Computed values

film of tetragonal BaZrN2(001) on cubic InP(100) by r2SCAN+rVV10 with HSE06 band edges => valence offset (film less substrate) -0.908 eV, conduction offset (film less substrate) -0.306 eV
film of rhombohedral Bi(01-12) on trigonal SiO2(01-11) by r2SCAN+rVV10 (remark: this method failed a lab check: work of separation) => work of separation 0.268 J/m²